First-principles data

PBEsol+D3(BJ) predicts that carbon diselenide (CSe2) (P42/mnm, No. 136) (at 1 GPa) (remark: doubtful: it includes the strain energy of another functional's geometry) has a relative enthalpy ΔH vs. the R-3c polymorph of 18.68 meV/atom.